amorphous SiO2 with 4.1×10¹⁴ OH/cm², reaction [C2H3O2]* + Ru(acac)3 → acac* + [C2H3O2]Ru(acac)2 (Ru(acac)3 = tris(acetylacetonato)ruthenium) at a full inhibitor layer of acetic acid (bound by AcOH + OH* → C2H3O2* + H2O; 3.4 per nm²), less one molecule per cell,, 1.45 nm² surface unit cell, gas-phase pressure of 10 Pa by transition-state theory on optB88-vdW//r2SCAN+rVV10 (remark: not checked against measurements; crowded by its periodic images; one patch of a glass that a learned potential made; the slab has a lower form; with estimated vibrations) -> common logarithm of the net per-site reaction rate in s⁻¹ at 150 °C, competition from other reactions ignored -15.5, common logarithm of the net per-site reaction rate in s⁻¹ at 250 °C, competition from other reactions ignored -11.4, common logarithm of the net per-site reaction rate in s⁻¹ at 350 °C, competition from other reactions ignored -10.3
amorphous HfO2 with 6.7×10¹⁴ OH/cm², reaction O-[C6H12BO2]* + HfCl4 → O-HfCl3* + [C6H12BO2]Cl at a full inhibitor layer of pinacolborane (bound by HBpin + H* → BC6H12O2* + H2; 3.3 per nm²), slab cell with a surface area of 1.19 nm² by r2SCAN+rVV10 (remark: a surface atom is drawn up, over an unknown barrier; an unconfirmed saddle; includes a rearrangement of the surface; one patch of a glass that a learned potential made; other bonds change too) -> d(B–Cl) of the reacting pair at the TS 1.83 angstrom, d(Hf–O) of the reacting pair at the TS 2.04 angstrom, d(B–O) of the reacting pair at the TS 2.52 angstrom, d(Hf–Cl) of the reacting pair at the TS 4.06 angstrom
bare W(110), reaction C6H5* + H2 → C6H6 + H* at a full inhibitor layer of C6H6 (bound by C6H6 → C6H5* + ½ H2; 2.7 per nm²), 1.48 nm² cell, gas at 10 Pa by transition-state theory on optB88-vdW//r2SCAN+rVV10 (remark: r2SCAN+rVV10 missed its lab check on layers' densities and losses; a lower path may exist; the loss may only thin the layer; the saddle may be that of another motion) -> common logarithm of the net per-site reaction rate in s⁻¹ at 150 °C, competition from other reactions ignored -7.4, common logarithm of the net per-site reaction rate in s⁻¹ at 250 °C, competition from other reactions ignored -4.6, common logarithm of the net per-site reaction rate in s⁻¹ at 350 °C, competition from other reactions ignored -2.8, common logarithm of the net per-site reaction rate in s⁻¹ at 450 °C, competition from other reactions ignored -1.6
clean (0001) facet of Ru, reaction Si(NCO)4 → Si(NCO)3* + NCO* at a full inhibitor layer of (dimethylamino)trimethylsilane (bound by SiMe3(NMe2) → SiC5H14N* + ½ H2; 1.9 per nm²), less one molecule per cell,, slab cell with a surface area of 1.57 nm² by r2SCAN+rVV10 (remark: not checked against measurements) -> reaction energy from the separated reactants to the adsorbed products -2.59 eV
clean (100) surface of TiN, reaction Ru(EtCp)(NC4H4) → Ru(EtCp)* + NC4H4* (Ru(EtCp)(NC4H4) = (ethylcyclopentadienyl)(pyrrolyl)ruthenium) at a full inhibitor layer of butanethiol (bound by BuSH → C4H9S* + ½ H2; 5.6 per nm²), slab cell with a surface area of 1.78 nm² by rev-vdW-DF2//r2SCAN+rVV10 (remark: not checked against measurements; from a constrained structure, not a true saddle; the inhibitors move aside, over an unknown barrier; the reference layer relaxed to a lower form) -> ETS relative to the separated reactants 6.74 eV, shift of the transition-state energy by the inhibitor, inhibited less uninhibited surface, each at its best site 7.02 eV
clean (111) facet of Cu, reaction [C4H10Si]H* + Ru(EtCp)2 → [C4H10Si]Ru(EtCp)* + EtCpH (Ru(EtCp)2 = bis(ethylcyclopentadienyl)ruthenium) at a full inhibitor layer of butylsilane (bound by SiH3(nBu) → SiC4H11* + ½ H2; 6.1 per nm²), less one molecule per cell,, 1.48 nm² surface unit cell, gas-phase pressure of 10 Pa by transition-state theory on optB88-vdW//r2SCAN+rVV10 (remark: not checked against measurements; from a constrained structure, not a true saddle; its electronic state is in doubt; the final products' energy is unknown; with estimated vibrations) -> common logarithm of the net per-site reaction rate in s⁻¹ at 150 °C, competition from other reactions ignored -59.6, common logarithm of the net per-site reaction rate in s⁻¹ at 250 °C, competition from other reactions ignored -48.3, common logarithm of the net per-site reaction rate in s⁻¹ at 350 °C, competition from other reactions ignored -40.6